Calculated properties

Compound  Symmetry  Method  Remark  Result  measured
BaSr2AlO  P4/mmm  MACE-MPA-0 (machine-learned potential)  -  G_Hill 26.64 GPa; E_VRH 64.62 GPa; highest phonon frequency at q = 0 for the cell used in the calculation 195.7 1/cm; Poisson's ratio νH in the Hill approximation 0.213; vL (polycrystal) 4.275 km/s; vt (polycrystal) 2.581 km/s  -
As1 Pd1 Y1  Pnma  PBEsol  -  G_Hill 61.20 GPa; E_VRH 157.3 GPa; Poisson's ratio νH in the Hill approximation 0.285; vL (polycrystal) 5.028 km/s; vt (polycrystal) 2.758 km/s; ΘD (elastic) 345.6 K  -
Al3 Cu1 Mo2  P6_3/mmc  PET-OMat-S (machine-learned potential)  -  G_Hill 89.87 GPa; E_VRH 226.1 GPa; elastic stiffness c11 263.5 GPa; elastic stiffness c12 78.54 GPa; elastic stiffness c13 99.94 GPa; elastic stiffness c33 331.2 GPa  -
Se1 Si2  P2_1/m  rev-vdW-DF2  doubtful: it relaxed to a cell whose proportions differ from the given one's by over 8%  G_Hill 26.53 GPa; E_VRH 64.96 GPa; Poisson's ratio νH in the Hill approximation 0.224  -
Be2 Hg1 S4 Zn1  Cm  MACE-MPA-0 (machine-learned potential)  -  G_Hill 32.25 GPa; E_VRH 84.05 GPa; Poisson's ratio νH in the Hill approximation 0.303; vL (polycrystal) 4.997 km/s; vt (polycrystal) 2.655 km/s; ΘD (elastic) 332.8 K  -
Ca8Ga2Si  C2/m  MACE-MPA-0 (machine-learned potential)  -  G_Hill 14.42 GPa; E_VRH 36.60 GPa; Poisson's ratio νH in the Hill approximation 0.269; vL (polycrystal) 4.316 km/s; vt (polycrystal) 2.425 km/s; ΘD (elastic) 258.4 K  -
Cu2 Mg1 Pd3  P-3m1  PET-MAD-S 1.6 (machine-learned potential)  -  G_Hill 41.21 GPa; E_VRH 111.3 GPa; elastic stiffness c11 213.3 GPa; elastic stiffness c12 92.44 GPa; elastic stiffness c13 69.35 GPa; elastic stiffness c33 225.6 GPa  -
B8N3P4As  Pmm2  MACE-MPA-0 (machine-learned potential)  -  G_Hill 119.0 GPa; E_VRH 296.9 GPa; Poisson's ratio νH in the Hill approximation 0.247; empirically predicted hardness HV 17.97 GPa  -
S6 Ti1 Zr2  C2/m  PET-MAD-S 1.6+D3(BJ) (machine-learned potential)  -  G_Hill 25.85 GPa; E_VRH 63.96 GPa; Poisson's ratio νH in the Hill approximation 0.237  -
Ca3 Ir1 Sn3  C2/m  PET-MAD-S 1.6 (machine-learned potential)  -  G_Hill 24.88 GPa; E_VRH 63.84 GPa; Poisson's ratio νH in the Hill approximation 0.283; vL (polycrystal) 3.730 km/s; vt (polycrystal) 2.052 km/s; ΘD (elastic) 227.4 K  -
Ag2 La3  Fmmm  MACE-MPA-0 (machine-learned potential)  -  G_Hill 16.76 GPa; E_VRH 43.57 GPa; elastic stiffness c11 54.74 GPa; elastic stiffness c12 30.11 GPa; elastic stiffness c13 27.45 GPa; elastic stiffness c33 48.48 GPa  -
CsRbAg6Te4  C2/m  MACE-MPA-0 (machine-learned potential)  -  G_Hill 6.36 GPa; E_VRH 16.20 GPa; highest phonon frequency at q = 0 for the cell used in the calculation 221.9 1/cm; formation energy referenced to the P-3m1 phases of RbAg3Te2 and CsAg3Te2 -0.016 meV per atom; Poisson's ratio νH in the Hill approximation 0.275; vL (polycrystal) 2.054 km/s  -
B1 Co6 Pb1 Sn1  F-43m  MACE-MPA-0 (machine-learned potential)  -  G_Hill 60.46 GPa; E_VRH 161.6 GPa; highest phonon frequency at q = 0 for the cell used in the calculation 527.7 1/cm; formation energy referenced to the Fm-3m phases of Co6BSn2 and Co6BPb2 3.481 meV per atom; Poisson's ratio νH in the Hill approximation 0.337; vL (polycrystal) 4.904 km/s  -
GdYSc2O6  Pmn21  SevenNet-l3i5+D3(BJ) (machine-learned potential)  -  G_Hill 75.81 GPa; E_VRH 197.2 GPa; highest phonon frequency at q = 0 for the cell used in the calculation 651.6 1/cm; formation energy referenced to the Pnma phases of GdScO3 and YScO3 0.107 meV per atom; Poisson's ratio νH in the Hill approximation 0.300; vL (polycrystal) 6.781 km/s  -
As1 Ba1 Ge1  P-6m2  MACE-MPA-0 (machine-learned potential)  -  G_Hill 10.51 GPa; E_VRH 29.23 GPa; elastic stiffness c11 72.15 GPa; elastic stiffness c12 68.54 GPa; elastic stiffness c13 15.33 GPa; elastic stiffness c33 69.71 GPa  -
C3 N6 Y2  C2/m  LDA  -  G_Hill 49.19 GPa; E_VRH 129.9 GPa; Poisson's ratio νH in the Hill approximation 0.320  -
As2 P1 Sb1 Y4  Cmmm  PET-MAD-S 1.6 (machine-learned potential)  -  G_Hill 49.45 GPa; E_VRH 120.5 GPa; highest phonon frequency at q = 0 for the cell used in the calculation 247.7 1/cm; formation energy referenced to the Cmmm phases of Y4As3Sb and Y4P3Sb -6.945 meV per atom; Poisson's ratio νH in the Hill approximation 0.218; vL (polycrystal) 5.054 km/s  -
As2 Hf1 Mg1  R3m  PET-OMAD-S (machine-learned potential)  -  G_Hill 17.68 GPa; E_VRH 49.41 GPa; elastic stiffness c11 126.9 GPa; elastic stiffness c12 54.89 GPa; elastic stiffness c13 60.66 GPa; elastic stiffness c33 116.5 GPa  -
Ag5In4  P-1  PET-OMAD-S (machine-learned potential)  doubtful  G_Hill 12.48 GPa; E_VRH 35.44 GPa; Poisson's ratio νH in the Hill approximation 0.420; vL (polycrystal) 3.066 km/s; vt (polycrystal) 1.141 km/s; ΘD (elastic) 144.0 K  -
Cu1 Sr2  I4/mcm  PET-OMat-S (machine-learned potential)  -  G_Hill 9.26 GPa; E_VRH 24.10 GPa; elastic stiffness c11 38.03 GPa; elastic stiffness c12 10.87 GPa; elastic stiffness c13 12.07 GPa; elastic stiffness c33 35.61 GPa  -
Cr1 Ir1 Si1 V1  F-43m  PET-OMat-S (machine-learned potential)  -  G_Hill 90.22 GPa; E_VRH 241.5 GPa; elastic stiffness c11 402.8 GPa; elastic stiffness c12 172.8 GPa; elastic stiffness c44 76.65 GPa; Poisson's ratio νH in the Hill approximation 0.339  -
Au2 Mg1 Pd3  Cmmm  PET-OMat-S (machine-learned potential)  -  G_Hill 30.60 GPa; E_VRH 85.03 GPa; highest phonon frequency at q = 0 for the cell used in the calculation 268.4 1/cm; Poisson's ratio νH in the Hill approximation 0.389; vL (polycrystal) 3.680 km/s; vt (polycrystal) 1.567 km/s  -
Ca2 Pd6 Sb3  P-62m  PET-OMat-S (machine-learned potential)  -  G_Hill 15.17 GPa; E_VRH 42.72 GPa; elastic stiffness c11 94.23 GPa; elastic stiffness c12 78.99 GPa; elastic stiffness c13 58.50 GPa; elastic stiffness c33 114.2 GPa  -
Al1 In1 Si2 Sr3  Imm2  PET-MAD-S 1.6 (machine-learned potential)  -  G_Hill 32.63 GPa; E_VRH 78.87 GPa; Poisson's ratio νH in the Hill approximation 0.209; vL (polycrystal) 4.834 km/s; vt (polycrystal) 2.933 km/s; ΘD (elastic) 314.7 K  -
Fe4 Ni1 Pt4  I4/mmm  MACE-MPA-0 (machine-learned potential)  -  G_Hill 76.69 GPa; E_VRH 203.3 GPa; elastic stiffness c11 312.8 GPa; elastic stiffness c12 123.3 GPa; elastic stiffness c13 164.1 GPa; elastic stiffness c33 225.4 GPa  -
tetragonal perovskite SnTiO3  P4mm  rVV10  -  G_Hill 38.37 GPa; E_VRH 97.84 GPa; elastic stiffness c11 178.7 GPa; elastic stiffness c12 86.21 GPa  -
GaAlSb2  Pca21  PBEsol  -  G_Hill 29.66 GPa; E_VRH 74.82 GPa; Poisson's ratio νH in the Hill approximation 0.261; empirically predicted hardness HV 4.478 GPa; vL (polycrystal) 4.126 km/s; vt (polycrystal) 2.345 km/s  Al0.5Ga0.5Sb (alloy, F-43m): Knoop hardness = 335 kgf/mm² (polycrystal)
S5 Ta3  P1  MACE-MPA-0 (machine-learned potential)  -  G_Hill 51.74 GPa; E_VRH 128.4 GPa; Poisson's ratio νH in the Hill approximation 0.240  -
Bi1 C2 Y4 Zn1  P-6m2  MACE-MPA-0 (machine-learned potential)  -  G_Hill 33.25 GPa; E_VRH 86.14 GPa; elastic stiffness c11 134.0 GPa; elastic stiffness c12 60.00 GPa; elastic stiffness c13 35.63 GPa; elastic stiffness c33 109.6 GPa  -
Al1 Ga4 P3 Sb2  Cm  PET-OMat-S (machine-learned potential)  -  G_Hill 38.98 GPa; E_VRH 96.14 GPa; Poisson's ratio νH in the Hill approximation 0.233; empirically predicted hardness HV 5.885 GPa; vL (polycrystal) 5.034 km/s; vt (polycrystal) 2.969 km/s  -
Cs3RbHg4  P1  PET-MAD-S 1.6 (machine-learned potential)  -  G_Hill 4.30 GPa; E_VRH 11.02 GPa; highest phonon frequency at q = 0 for the cell used in the calculation 70.77 1/cm; Poisson's ratio νH in the Hill approximation 0.281; vL (polycrystal) 1.544 km/s; vt (polycrystal) 0.852 km/s  -
H4 Pd1 Rb2  I4/mmm  r2SCAN  -  G_Hill 6.69 GPa; E_VRH 17.38 GPa; elastic stiffness c11 21.20 GPa; elastic stiffness c12 9.63 GPa; elastic stiffness c13 9.98 GPa; elastic stiffness c33 29.00 GPa  -